rev-vdW-DF2 run on on Ru(0001), the step Ru(CH₃C(CH)C(CH₂)CH₃)(a) → Ru(a) + CH₃C(CH)C(CH₂)CH₃(a) (remark: this method missed its lab check) finished: activation barrier from the adsorbed reactant = 0.23 eV
optB88-vdW//rev-vdW-DF2 run on bond scission of adsorbed CH₂CHCCH₂ that gives CH₂CCHCH* and H* on rhodium (111) (remark: the same calculation in rev-vdW-DF2 missed its lab check) finished: activation barrier from the adsorbed reactant = 0.58 eV
rev-vdW-DF2 run on the reaction BO* → B* + O* on Ir(111) (remark: this method missed its lab check) finished: activation barrier from the adsorbed reactant = 2.21 eV
RPBE//rev-vdW-DF2 run on dissociation of adsorbed CHNH into adsorbed CNH and H on the Al/Rh-terminated RhAl(110) surface finished: activation barrier from the adsorbed reactant = 1.14 eV
RPBE//rev-vdW-DF2 run on C₂H₄(ads) → 2 CH₂(ads) on Cu(111) (remark: the saddle has no imaginary mode on a rigid slab; the reactant is unbound in this method, so this means little) finished: activation barrier from the adsorbed reactant = 1.99 eV
RPBE//rev-vdW-DF2 run on bond scission of adsorbed CCHO that gives CCO* and H* on molybdenum (111) finished: activation barrier from the adsorbed reactant = 0.59 eV
rev-vdW-DF2 run on SiCl₂N(CH₃)₂* → N(CH₃)₂* + SiCl₂* on Si-terminated C54-TiSi₂(111) (remark: this method missed its lab check) finished: activation barrier from the adsorbed reactant = 0.70 eV
r2SCAN+rVV10//rev-vdW-DF2 run on the reaction CH2CHCCH* → CH2CHCC* + H* on Mo/N-terminated β-Mo2N(001) (remark: the same calculation in rev-vdW-DF2 missed its lab check; the program warned about an electronic state) finished: activation barrier from the adsorbed reactant = 0.42 eV, energy of the transition state relative to the gas-phase reactant = -3.55 eV
rev-vdW-DF2 run on the reaction SiCH3* → CH3* + Si* on Si-terminated MnP-type RhSi(011) (axes b < a < c) (remark: this method missed its lab check) finished: activation barrier from the adsorbed reactant = 1.02 eV
r2SCAN+rVV10//rev-vdW-DF2 run on loss of one H atom from adsorbed SiHCH₃ to the surface, forming SiCH₃* and H*, on Si-terminated Mo₃Si(110) (remark: the same calculation in rev-vdW-DF2 missed its lab check; the top lies below the separated reactants or products) finished: activation barrier from the adsorbed reactant = 0.18 eV
optB88-vdW//rev-vdW-DF2 run on the reaction (CH3)3CNH* → (CH3)3CN* + H* on Mo/Si-terminated tetragonal MoSi2(110) (remark: the same calculation in rev-vdW-DF2 missed its lab check) finished: activation barrier from the adsorbed reactant = 0.71 eV
rev-vdW-DF2 run on reaction Ti(N(CH3)2)4* → Ti(N(CH3)2)3* + N(CH3)2* on Al-terminated γ-TiAl(110) (remark: this method missed its lab check) finished: activation barrier from the adsorbed reactant = 0.07 eV, energy of the transition state relative to the gas-phase reactant = -1.51 eV
r2SCAN+rVV10//rev-vdW-DF2 run on loss of one H atom from adsorbed CHCHNH to the surface, forming CHCHN* and H*, on Si-terminated NiSi₂(111) (remark: the same calculation in rev-vdW-DF2 missed its lab check) finished: activation barrier from the adsorbed reactant = 1.22 eV
RPBE//rev-vdW-DF2 run on loss of one Cl atom from adsorbed AlH(CH₃)Cl to the surface, forming AlH(CH₃)* and Cl*, on Al-terminated Al₃Ta(110) finished: activation barrier from the adsorbed reactant = 0.36 eV, energy of the transition state relative to the gas-phase reactant = -0.97 eV
r2SCAN+rVV10//rev-vdW-DF2 run on SiClN(CH₃)₂* → N(CH₃)₂* + SiCl* on Si-terminated CoSi₂(111) (remark: the same calculation in rev-vdW-DF2 missed its lab check) finished: activation barrier from the adsorbed reactant = 0.49 eV
rev-vdW-DF2 run on dissociation step *Al(CH₂CHCH₂)(CH₃) → *Al(CH₃) + *CH₂CHCH₂ on the (110) facet of CoAl terminated by both Al and Co (remark: this method missed its lab check) finished: activation barrier from the adsorbed reactant = 0.19 eV
r2SCAN+rVV10//rev-vdW-DF2 run on the reaction CHCHC* → CHC* + CH* on Co/Si-terminated CoSi(100) precovered with 16.2 Si per nm², 1.17 nm² cell (remark: the same calculation in rev-vdW-DF2 missed its lab check on clean surfaces' barriers; the surface itself rearranges; the layer rearranges into a lower form than its reference; the layer is metastable; only an estimate, as no saddle converged; the slab's lower magnetic state isn't used) finished: activation barrier from the adsorbed reactant = 1.56 eV, reverse activation barrier from the separately adsorbed products = 2.43 eV, energy of the transition state less that on the clean surface, both relative to the gas = -1.13 eV